Crystal  Symmetry  System  Theory  Remark  Result
lanthanum cobalt nitride (La4CoN)  C2/m, #12  -  r2SCAN+rVV10  -  shortest La–N bond length 2.43 Å; shortest La–Co bond length 2.59 Å
L12 NbRu3  Pm-3m  (111) surface, ending in NbRu3 over NbRu3  DFT-r2SCAN  -  outward displacement of the outermost Nb atoms relative to the slab centre -0.13 Å; outward displacement of the outermost Ru atoms relative to the slab centre -0.07 Å
Fe2Al3Si  Fd-3m  neutral Fe vacancy, Fe-rich  DFT-r2SCAN  -  energy of formation 0.92 eV
ordered Mg0.5Cd0.25Zn0.25S  I-42m, #121  Li_Cd, in the growth that favours it most  r2SCAN with HSE06 band edges  further charges may be stable  formation energy E_f of the defect with charge +1 for a Fermi level at the top of the valence band 1.15 eV; formation energy E_f of the defect with charge 0 for a Fermi level at the top of the valence band 1.15 eV; formation energy E_f of the defect with charge -1 for a Fermi level at the top of the valence band 2.02 eV